First-principles data

Q: What does hybrid DFT (HSE06) give for an O atom (bonded to 1 Al at 1.76 Å and 2 In at 2.05 to 2.16 Å; 4.2 Å from the defect's centre; 2.0 Å into the amorphous InGaZnO4 from the interface) at an O vacancy with added 2 Cl (charge 0; 0.9 Å into the amorphous InGaZnO4 from the interface) in a stack of all-amorphous Al2O3-on-InGaZnO4 stack (remark: one small model of the interface; includes a wider rearrangement of the stack)?
A: The ground-state O partial charge from intrinsic atomic orbitals is -0.88 e.